Crystal & Symmetry & System & Functional & Remark & Result \\
\hline
a-SiO$_2$ (4.1 OH/nm²) & - & reaction [C4H10O3P]* + Ru(chd)(CO)3 → [C4H10O3P]Ru(chd)(CO)2* + CO (Ru(chd)(CO)3 = tricarbonyl(1,3-cyclohexadiene)ruthenium) at a full inhibitor layer of butylphosphonic acid (bound by BuPO3H2 + OH* → PC4H10O3* + H2O; 3.4 per nm²), 1.45 nm² cell & HSE06-D3(BJ)//r²SCAN+rVV10 & not checked against measurements; from a constrained structure, not a true saddle; one patch of a glass that a learned potential made; the slab has a lower form & E$_{TS}$ relative to the separated reactants 1.10 eV; E$_a$ from the adsorbed state 1.86 eV \\
elementary step Mo(OH)* + * → Mo* + OH* on Mo(321) & - & - & rev-vdW-DF2 & - & Mo–O distance in the transition state, breaking bond 2.36 Å; abs(ν$_{imag}$) at the TS, rigid slab 150 cm⁻¹; Q$_{ads}$^TS (Bader, net) -0.53 e; ZPE(TS) − ZPE(reactant state) -0.03 eV \\
otherwise clean silicon (001)-(2×1) surface & - & reaction SiH2Cl* → SiH2* + Cl* (decomposition of an adsorbed fragment; the group's Cl moves to a surface Si atom that is two bonds from its site, and its Si atom bonds to a surface Si atom that is bonded to its site) at neighbouring atoms of two dimers in one row (Si-SiH2Cl and Si-Cl), 2.36 nm² cell & RPBE//r²SCAN+rVV10 & r2SCAN+rVV10 missed its lab check on barriers; a spin crossing wasn't calculated; its electronic state is in doubt & activation energy 0.70 eV; energy barrier of the reverse step 1.26 eV \\
NH$_2$ overlayer on TiN(100) with both N and Ti exposed & - & 1.07 nm² cell & RPBE//rev-vdW-DF2 & not checked against measurements & mean formation energy per adsorbate at 12.1 per nm², against NH$_3$(g) and H$_2$(g) 0.32 eV \\
amorphous Si$_3$N$_4$ with surface densities of 4.3 NH$_2$ and 4.3 NH per nm² & - & HfCl4 adsorbed on a full inhibitor layer of 2,2,6,6-tetramethyl-3,5-heptanedione (enol) (bound by Hthd + NH2* → C11H19O2* + NH3; 1.7 per nm²), less one molecule per cell,, 1.16 nm² cell, gas at 10 Pa & transition-state theory on rev-vdW-DF2//r²SCAN+rVV10 & not checked against measurements; one patch of a glass that a learned potential made; the reference layer relaxed to a lower form; the slab has a lower form; with estimated vibrations & log10 of the fractional coverage of physisorbed or chemisorbed intact molecules in equilibrium with the gas at 250 °C, not counting reactions 0.0 \\
GaEt3 adsorbed on bare amorphous InGaZnO4 & - & coverage 0.86 per nm², intact & r²SCAN+rVV10 & not checked against measurements; partly dissociated, with a bond stretched by over 18%; one small patch, and a learned potential made the glass; at best metastable, as a reacted form is lower in r2SCAN+rVV10 & adsorption energy, negative when adsorption is favourable -2.10 eV \\
reaction Si(CH3)(OC(CH3)(CHC(CH3)(O)))* → acac* + SiCH3* on Co(0001) & - & acac: acetylacetonate & optB88-vdW//rev-vdW-DF2 & the same calculation in rev-vdW-DF2 missed its lab check & barrier height from the adsorbed reactant to the transition state 0.58 eV \\
CH$_2$NH$_2$* → CHNH$_2$* + H* on the Si-terminated tetragonal WSi$_2$(112) surface & - & - & harmonic transition-state theory on rev-vdW-DF2 & this method missed its lab check on barriers; the barrier may be too low, as DFT didn't follow the whole path & log10 of the forward rate constant in s⁻¹ at 200 °C 2.2; log10 of the forward rate constant in s⁻¹ at 300 °C 4.1; log10 of the forward rate constant in s⁻¹ at 400 °C 5.5 \\
amorphous Ga-Zn oxide (Ga:Zn = 1:2) & - & O atom (neighbours Ga at 1.86 Å (which has 4 O), Ga at 1.88 Å (4 O), Zn at 2.11 Å (4 O); 2.46 Å from the defect) at interstitial H (charge -1; as H on metal; nearest metals Zn at 1.6 Å, Zn at 1.8 Å, Ga at 2.8 Å, Ga at 2.9 Å and Ga at 3.1 Å) & LAK ΔSCF on r²SCAN geometries & not checked against measurements; a learned potential made the glass; usually not the lowest form at this charge; without the cell's charged background, about 0.2 eV higher per unit of positive charge & O 1s binding energy relative to the average for oxygen in the defect-free film -0.10 eV \\
fcc Rh(100) after random deposition of 4.3 O atoms per nm² and a subsequent anneal & - & mean of 2 samples, 116 Å² surface cell & r²SCAN & not checked against measurements; the samples are probably one ordered structure & k∥-conserving fraction of electron reflection 0.26; fraction of electrons undergoing interband reflection 0.51 \\
elementary step Co(CH$_3$N(CH$_2$)CH$_2$CH$_2$N(CH$_3$)CH$_3$)_ad → Co_ad + CH$_3$N(CH$_2$)CH$_2$CH$_2$N(CH$_3$)CH$_3$_ad on silicon-terminated CoSi$_2$(111) & - & - & RPBE//rev-vdW-DF2 & - & barrier height from the adsorbed reactant to the transition state 0.85 eV \\
interstitial O in a TaC(001)/m-HfO$_2$(001)/TaC(001) stack & - & 2.1 Å from the electrode's outer plane at interface 2, 7.5×10¹³ per cm² & r²SCAN & one site in one model; not checked against measurements & defect formation energy, E$_F$ set by the metal electrode, μ from the total energy of the O$_2$ molecule -4.89 eV \\
single gas-phase pair of neutral As and Tl atoms & - & lowest electronic state found, classical scattering by the repulsive part of the potential, by centre-of-mass energy & scalar-relativistic LDA & not checked against measurements & momentum-transfer cross section at 100 eV 4.86 Å²; momentum-transfer cross section at 300 eV 3.20 Å²; momentum-transfer cross section at 1000 eV 1.84 Å²; momentum-transfer cross section at 3000 eV 1.01 Å² \\
single gas-phase pair of neutral Mo and Os atoms & - & lowest electronic state found, relative to the separate atoms & scalar-relativistic ωB97M-V & not checked against measurements & interatomic potential at 0.35 Å 10659.2 eV; interatomic potential at 0.4 Å 7308.6 eV; interatomic potential at 0.45 Å 5097.7 eV; interatomic potential at 0.5 Å 3596.3 eV; interatomic potential at 0.6 Å 1923.5 eV; interatomic potential at 0.7 Å 1103.0 eV \\
a 6-atom Al cluster on hydroxylated α-Al2O3(0001), with 15.3 bridging OH per nm² & - & lowest form found, unreacted with the surface & r²SCAN+rVV10 & this method missed its lab check; may include a change of the surface itself; rests on an intact structure that is metastable against reacting with the surface & energy required to detach a single atom from the cluster onto the bare surface as an isolated adatom 1.84 eV \\
the Si vacancy on Si-terminated CuAl2-type Ta2Si(211) & - & top atoms shifted to the lowest form found in the cut's own cell & r²SCAN & not checked against measurements; this form of the face wouldn't be stable in equilibrium & attempt frequency ν$_0$ (Vineyard) across [-111] 41 THz; TS imaginary frequency, magnitude, across [-111] 2.5 THz \\
Si$_{0.5}$Ge$_{0.5}$(100)-(2×1):Cl surface (one Cl on each dimer atom) with 1.6 O per nm² then adsorbed & - & removal of one surface atom as SiCl(g), 1.23 nm² cell & HSE06//r²SCAN+rVV10 & not checked against measurements; a rebuilt layer, which a real surface needn't reach; an upper bound; one random arrangement of the alloy & energy required for removal at the least strongly held site found, any ligands being taken from the surface 6.99 eV \\
180° domain wall on the (010) plane of Pca2_1 HfO$_2$ & - & with the tetragonal pattern kept and the polar layers in register, at -1% biaxial strain across the polar axis & r²SCAN+rVV10 & not checked against measurements & domain wall energy 465.5 mJ/m²; wall-migration barrier for the entire wall advancing one step, each O staying in its own cation tetrahedron 64.7 mJ/m²; critical field for rigid domain-wall motion at 0 K with oxygen remaining in its cation tetrahedron 4.0 MV/cm; change in polarization across the wall, with oxygen staying in its cation tetrahedron 114.3 μC/cm²; domain-wall expansion (wall-normal) 9 pm \\
near-interface regular Si–O bond, a-HfO$_2$ on a-SiO$_2$ & - & 1.3 Å into the amorphous SiO2 from interface 1, total charge 0, reaction: Si-O + a free H atom → Si• + H-O & r²SCAN+rVV10 & one path at one site in one model; the bonds that change differ from those named; the path may cross electronic states; an end point may not be fully relaxed; more than one step, with one saddle converged; not checked against measurements & energy of the transition state relative to the neutral site alone and a free H atom 1.83 eV \\
anatase TiO2 with 4 interstitial H and 1 Ti vacancy in 16 formula units & - & lowest arrangement found, stress-free, space group P-4 & r²SCAN+rVV10 & not checked against measurements & minimum H bond distance d$_{min}$ 0.993 Å; H effective coordination number 1 \\
a-In-Zn-O (cation ratio In:Zn = 1:2) & - & O atom (bonded to 1 In and 3 Zn; 3.57 Å from the defect) at interstitial H (charge -1; as H on metal; nearest metals In at 1.9 Å, In at 1.9 Å, In at 3.1 Å, Zn at 3.1 Å and Zn at 3.2 Å) & r²SCAN & not checked against measurements; a learned potential made the glass; usually not the lowest form at this charge; without the cell's charged background, about 0.2 eV higher per unit of positive charge; with the core hole its sign may differ & O 1s binding energy shift without final-state effects, relative to the O average in the defect-free film -0.22 eV; initial-state contribution to the O 1s binding energy shift, referenced to the same atom with no defect present -0.07 eV \\
orthorhombic nickel monosilicide (NiSi) & Pnma, no. 62 & freestanding nanowire (growth direction [100], diameter 1.19 nm), 48 atoms per repeat, as Ni24Si24, 300 K, current along the wire & r²SCAN & not checked against measurements & Sharvin conductance 4.34 G₀; Sharvin conductance per unit area 0.301 ×10¹⁵ S/m²; Sharvin conductance per unit area relative to the bulk value 0.465; σ/σ$_{bulk}$ (same constant τ) 0.192 \\
the reaction AlFI3* → AlFI2* + I* on Al-terminated Al3Ti(110) & - & - & harmonic transition-state theory on RPBE//rev-vdW-DF2 & - & log10 of the forward rate constant in s⁻¹ at 200 °C 6.3; log10 of the forward rate constant in s⁻¹ at 300 °C 7.4; log10 of the forward rate constant in s⁻¹ at 400 °C 8.2; log10 of the site-normalized backward rate constant in s⁻¹ at unit coverages, 300 °C 1.3 \\
aqueous-phase [Ru(OH)$_3$(H$_2$O)$_3$]+ & - & octahedral, triplet & ωB97M-V/SMD//B3LYP-D4 with no outer waters & - & energy of the highest occupied molecular orbital -10.071 eV; LUMO energy (may be a diffuse state) -1.355 eV; continuum solvation energy -371.8 kJ/mol; dipole moment about the center of mass 9.40 D \\
bare (0001)-oriented Ru & - & band of the rock of CH3 bonded to Ru and Si (mixed with the rock of CH3 bonded to Si; the highest in wavenumber of 3 such; one mode per cell) at the reacting site before the step Cl* + SiMe3* → SiMe3Cl (earlier: SiMe3Cl dissociates at its bond to Cl), 1.0 nm² cell & GGA-PBEsol & such values missed their lab check in r2SCAN+rVV10 & harmonic normal-mode frequency 797 cm⁻¹ \\
polar orthorhombic Hf$_{0.5}$Zr$_{0.5}$O$_2$(111) thin film (space group Pca2_1) with rhodium (111) top and bottom electrodes shorted together & - & 8 cation planes thick, ordered alloy, fcc Rh strained to fit the film, abrupt single-domain model, polarization counted from cubic fluorite, at the interface that the polarization points away from & r²SCAN+rVV10 & not checked against measurements & areal density of O(film)–Rh(electrode) contacts 11.0 per nm²; min. contact length (film O to electrode Rh) 1.97 Å; average O(film)–Rh(electrode) bond length 2.19 Å; areal density of Zr(film)–Rh(electrode) contacts 17.7 per nm²; min. contact length (film Zr to electrode Rh) 2.93 Å; average Zr(film)–Rh(electrode) bond length 3.45 Å \\
L12 Rh$_3$Hf & - & (110) top surface, current along [001], single crystal with fully diffuse surfaces & r²SCAN + a Boltzmann size-effect model & not checked against measurements; its bulk resistivity comes from a calculation that missed its lab check & thin-film resistivity at 295 K and 5 nm thickness 17.5 μΩ-cm; thin-film resistivity at 295 K and 10 nm thickness 14.4 μΩ-cm; thin-film resistivity at 295 K and 20 nm thickness 12.8 μΩ-cm \\
4H-SiC (P63mc) with Te on 6.25% of the C sites (3.0×10²¹ cm⁻³) & - & periodic array of neutral dopants, site beside 4 Si (hexagonal), at the undoped r2SCAN lattice, site symmetry 3m, no spin-orbit coupling & LAK on r²SCAN geometries & not checked against measurements; another form is close in energy, and other methods may prefer it & theoretical gap between occupied and unoccupied bands of the doped supercell at the sampled k-points 0.736 eV \\
neutral aqueous hydrolysis of GeH(SiH$_3$)(OH)–SiH$_3$ (a cluster mimicking SiGe) at the Ge–Si bond & - & 3 further explicit waters, in pure water, a second alternative to the lowest path found, direct path with no adduct & r²SCAN-D4/SMD//B3LYP-D4 & this method missed its lab check; ωB97M-V's barriers for Ge and SiGe are far above those from measured etch rates & ΔG‡ at 25 °C (maximum rise in G from the reactants or any prior minimum) 160.2 kJ/mol \\
a-In-Zn-O (cation ratio In:Zn = 5:1) & - & O atom (neighbours Zn at 2.00 Å (which has 4 O), In at 2.11 Å (5 O), In at 2.19 Å (5 O), In at 2.40 Å (6 O); 3.39 Å from the defect) at an O vacancy holding one H (charge +1; as H on metal; the missing O was bonded to 4 In and 1 Zn; nearest metals Zn at 1.9 Å, In at 2.4 Å, In at 2.6 Å, In at 2.8 Å and In at 2.8 Å) & r²SCAN & such values missed their lab check; a learned potential made the glass & NQCC C_Q for ¹⁷O -3.50 MHz; quadrupole asymmetry parameter η 0.42 \\
binding of F⁻ to [MoF$_6$(H$_2$O)] in water to give [MoF$_7$]⁻ and H$_2$O & - & - & ωB97M-V/SMD//B3LYP-D4 with no outer waters & this method missed its lab check; the method's mean absolute error on like measurements is 8.1 log units & log10 of the complex formation constant at 25 °C 23.2; Δ$_r$G° at 25 °C -132.3 kJ/mol \\
a shorted capacitor of polar (Pca21) ZrO2 (111) between Ru(0001) electrodes & - & 4 cation planes thick, hcp Ru strained to fit the film, abrupt single-domain model, polarization counted from cubic fluorite, planes counted from the interface that the polarization points away from & r²SCAN+rVV10 & not checked against measurements & layer-resolved out-of-plane cation–anion polar shift (cation layer 1) 0.18 Å; layer-resolved out-of-plane cation–anion polar shift (cation layer 2) 0.20 Å; layer-resolved out-of-plane cation–anion polar shift (cation layer 3) 0.19 Å; layer-resolved out-of-plane cation–anion polar shift (cation layer 4) 0.24 Å \\